Computed values

MnFe₄CoRh₂ (space group P4/nmm) | r²SCAN | shear modulus μ: 87 GPa | Young's modulus (Y): 226 GPa
cubic NaBr(100)/tetragonal BaHfN₂(001) stack, coincidence cell 2 | r2SCAN+rVV10 | ideal work of separation (W_sep): 0.296 J m-2 | d_min (film–substrate): 2.49 Å | dipole potential step across the interface: 0.647 eV
Fm-3m Ag(111) on F-43m ZnS(111)A | r2SCAN+rVV10 with HSE06 band edges (remark: this method failed a lab check: a barrier's change between two metals on one substrate) | Schottky barrier Φ_n: 1.67 eV | Schottky barrier Φ_p: 1.74 eV; vs lab value: Ag on ZnS: Schottky barrier for electrons 1.65 eV (300 K)
cubic BeS(110) contacted by tetragonal TiH₂(101) | r2SCAN+rVV10 with HSE06 band edges (remark: this method failed a lab check: a barrier's change between two metals on one substrate) | Schottky barrier Φ_n: 1.27 eV | Schottky barrier Φ_p: 2.80 eV
hexagonal YCu₅(0001)/antifluorite Li₂O(111) stack | r2SCAN+rVV10 | d_min (film–substrate): 2.20 Å | dipole potential step across the interface: 2.54 eV
CsCl-type PrCd(111)/monoclinic ZrO₂(110) stack | r2SCAN+rVV10 (remark: this method failed a lab check: work of separation) | ideal work of separation (W_sep): 1.57 J m-2
Fm-3m NaCl(100) on Fddd BaAu2P4(111), fit 2 | r2SCAN+rVV10 with HSE06 band edges | ΔE_v (NaCl relative to BaAu₂P₄): -4.00 eV | ΔE_c (NaCl relative to BaAu₂P₄): 1.92 eV
cubic CaSe(100)/rhombohedral KHoS₂(101̄4) heterointerface | r2SCAN+rVV10 with HSE06 band edges (remark: 4f levels left out) | ΔE_v (CaSe relative to KHoS₂): 0.644 eV | ΔE_c (CaSe relative to KHoS₂): 0.311 eV
Fd-3m MgAl2O4(100) on R-3m LiCoO2(10-14) | r2SCAN+rVV10 with HSE06 band edges | ΔE_v (MgAl₂O₄ relative to LiCoO₂): -4.46 eV | ΔE_c (MgAl₂O₄ relative to LiCoO₂): -1.45 eV
Pb(111) contact to monolayer antimonene | r2SCAN+rVV10 with HSE06 band edges (remark: this method failed a lab check: a barrier's change between two contacts, against spectra) | Schottky barrier Φ_n: 0.660 eV | Schottky barrier Φ_p: 0.809 eV
fcc Cu(100)/cubic NaBr(100) stack | r2SCAN+rVV10 (remark: this method failed a lab check: work of separation) | ideal work of separation (W_sep): 0.470 J m-2
cubic SrF₂(110)/β-K₂SO₄(010) stack | r2SCAN+rVV10 | ideal work of separation (W_sep): 0.535 J m-2 | d_min (film–substrate): 2.59 Å | dipole potential step across the interface: -0.552 eV
hexagonal CdS(112̄0)/tetragonal Ba₂HfS₄(001) stack | r2SCAN+rVV10 | ideal work of separation (W_sep): 0.868 J m-2 | d_min (film–substrate): 2.64 Å | dipole potential step across the interface: 2.11 eV
orthorhombic YGe(001)/cubic SrO(100) stack, coincidence cell 2 | r2SCAN+rVV10 | d_min (film–substrate): 2.21 Å | dipole potential step across the interface: 2.02 eV
InAs(001) contacted by CoSi | r²SCAN | interface energy E_int: 1.60 J m-2
Hf₅ZnB₈ (space group Pmmm) | r²SCAN | formation energy from the elements: -0.95 eV/atom